* LiH2N (P-421m): r2SCAN+D3(BJ) (remark: doubtful: it includes the strain energy of another functional's geometry) energy relative to the I-4 structure 18.19 meV/atom